Task: estimate the DFT-PBEsol result for CuAgZnSiS4 in Pc.
Answer: formation enthalpy -0.54 eV atom⁻¹

Q: What does r2SCAN+SOC give for Ge substituting for As (site 1 of 2) in In8N3As5 in I-4m2 (1 in 10)?
A: The D(E) averaged from about 0.4 eV below to about 0.4 eV above E_F is 0.186 states/eV per atom.

Q: What does DFT-r2SCAN give for LuNiIn2 in Cmcm?
A: The density ρ is 9.693 g/cm^3, the mean distance to the closest neighbouring atom is 2.696 Å, the lattice parameter a is 4.237 Å, the lattice parameter b is 10.24 Å, the unit-cell edge length c is 7.317 Å and the average distance from Lu to its 13 nearest neighbors is 3.206 Å.

Q: What does DFT-HSE06 give for MgPb2Sn3Te6 in C2/m (remark: doubtful: it includes the strain energy of another functional's geometry)?
A: The formation enthalpy is -0.43 eV atom⁻¹.

Q: What does DFT-PBEsol give for a silicon atom occupying a nitrogen lattice site (SiN) in CsC2N2I3 in Pmmn (site fraction 1/8)?
A: The total spin moment per cell is 1 μB and the max. atomic spin moment m_s is 0.266 μB.

Task: estimate the DFT-PBEsol result for a (010) slab of Mg2Zn3Al2 (thickness ≈ 10 Å, indices referred to the ordered cell, Cd substituted for the outermost Mg).
Answer: D(E) averaged from about 0.2 eV below to about 0.2 eV above E_F 0.433 states/eV per atom

Task: estimate the r2SCAN+rVV10 result for a vanadium atom occupying a ruthenium lattice site in NbRu2Al in Fm-3m (site fraction 1/16).
Answer: D(E) averaged from about 0.4 eV below to about 0.4 eV above E_F 0.103 states/eV per atom, spin polarisation near the Fermi level -20.07 %, total spin moment per cell 2.988 μB and max. atomic spin moment m_s 2.115 μB

Task: estimate the DFT-HSE06 result for a neutral titanium antisite on the sulfur site (TiS) (3-fold site) in a sheet of TiS3 (cell size N_atoms = 32).
Answer: calculated largest eigenvalue gap in the neighborhood of the Fermi level 0.594 eV and calculated energy gap between occupied and unoccupied states 0.594 eV

Q: What does optB88-vdW give for Hf5C4N in Immm?
A: The D(E) averaged from about 0.2 eV below to about 0.2 eV above E_F is 0.143 states/eV per atom.

Q: What does r2SCAN+rVV10 give for the (110) surface of TiPd in P4/mmm (3.9 Å film)?
A: The surface energy per unit area is 2.20 J/m².

Q: What does SG4 give for Mg2HgZnS4 in P3m1 (remark: doubtful: it includes the strain energy of another functional's geometry)?
A: The formation enthalpy is -0.85 eV atom⁻¹.

Q: What does DFT-HSE06 give for a cadmium atom occupying an indium lattice site (CdIn) (8-fold site) in La3Zn8In3 in C2/m (site fraction 1/6)?
A: The D(E) averaged from about 0.4 eV below to about 0.4 eV above E_F is 0.415 states/eV per atom.

Task: estimate the DFT-HSE06 result for a two-dimensional (2D) nanosheet of ordered MoS0.5Se1.5 (remark: doubtful).
Answer: ionization potential 6.07 eV

Q: What does DFT-PBEsol give for a neutral Ru-on-Al antisite (site 4 of 6) in Ru3IrCu2Al6 in P4mm (48-atom cell, from the pure elements)?
A: The energy of formation is 2.11 eV.

Task: estimate the DFT (LDA) result for the (110) face of Ba2IrO6 in Fm-3m (11.4 Å slab) (remark: doubtful: it includes the strain energy of another functional's geometry).
Answer: surface energy per unit area 0.49 J/m²

Q: What does r2SCAN+D3(BJ) give for a tin atom occupying a phosphorus lattice site (SnP) (site 1 of 2) in NaP4N7 in C2/c (site fraction 1/16)?
A: The total spin moment per cell is 1 μB and the max. atomic spin moment m_s is 0.451 μB.

Q: What does TM give for CaAu4Ag2 in I4/mmm?
A: The D(E) averaged from about 0.4 eV below to about 0.4 eV above E_F is 0.335 states/eV per atom.

Q: What does r2SCAN+D3(BJ)-ATM give for Fr2Tl3I5 in C2/m?
A: The volume is 50.3 Å³ per atom.

Q: What does EV93 give for a (100) slab of IrNi3B2 (approximately 11 Å thick, {111} in cubic notation, with cobalt replacing the outermost iridium)?
A: The magnetic moment per atom is 0.11 Bohr magnetons per atom.

Q: What does r2SCAN+SOC give for CaMg2Au2 in P4/mmm?
A: The D(E) averaged from about 0.4 eV below to about 0.4 eV above E_F is 0.420 states/eV per atom.

Task: estimate the DFT-PBEsol result for Cr3Al4 in I4/mmm.
Answer: bulk modulus B 149 GPa

Q: What does SCAN give for neutral oxygen at an interstitial site (O_i) in RhBi2 in P-1 (24-atom cell, Bi-rich growth conditions) (remark: doubtful: it includes the strain energy of another functional's geometry)?
A: The energy of formation is -0.39 eV.

Q: What does MACE-MPA-0 (machine-learned potential) give for Zn3S2Te in P63mc?
A: The minimum optical phonon frequency ω_min at the Γ point (imaginary modes negative) is 25.79 1/cm.

Task: estimate the DFT-HSE06 result for In2GaAl2As5 in C2.
Answer: calculated min. direct gap 1.535 eV

Task: estimate the optPBE-vdW result for a manganese atom occupying an iron lattice site (MnFe) (site 1 of 2) in beta-FeSi2 (site fraction 1/8) (remark: doubtful: it includes the strain energy of another functional's geometry).
Answer: substitutional energy 0.44 eV

Q: What does DFT (LDA) give for the neutral manganese vacancy (VMn) in CaMn2Bi2 in P-3m1 (30-atom host supercell, chemical potentials taken from the elemental phases) (remark: doubtful: it includes the strain energy of another functional's geometry)?
A: The energy of formation is 0.18 eV.

Q: What does PBEsol+DMFT give for a nickel atom occupying a copper lattice site (NiCu) in CuBC4N4 in P-43m (site fraction 1/4)?
A: The largest persistent d-electron local moment in the paramagnet is 0.921 μB and the maximum short-time (τ = 0) d-shell moment is 1.071 μB.

Q: What does DFT-HSE06 give for neutral interstitial barium (Ba_i) in BaGd2O4 in Fd-3m (cell size N_atoms = 28)?
A: The calculated energy gap between occupied and unoccupied states is 0.000 eV.

Task: estimate the DFT-r2SCAN result for Cs2CdNiF6 in Fm-3m (remark: not the ground state).
Answer: max. atomic spin moment m_s 1.764 μB

Task: estimate the DFT-r2SCAN result for a neutral carbon antisite on the aluminum site (CAl) in Zr4AlC3 in P63/mmc (48-atom host supercell, chemical potentials taken from the elemental phases).
Answer: energy of formation 2.49 eV

Q: What does LAK give for LiPd2 in Fd-3m?
A: The D(E) averaged from about 0.4 eV below to about 0.4 eV above E_F is 0.437 states/eV per atom.

Q: What does DFT-PBEsol give for Ta3WMo2 in P4/mmm?
A: The minimum optical phonon frequency ω_min at the Γ point (imaginary modes negative) is 70.53 1/cm.